DFT results

Crystal, Functional, "d_min(Nb-O), centre to ligand [angstrom]", Longest center-to-ligand Nb-O distance [angstrom], IAO atomic charge at the Nb center [e], "q(Nb) from Bader analysis, central atom [e]"
gaseous Nb(CH3O)5, PBE0-D3(BJ), 1.883, 1.911, 1.81, 2.86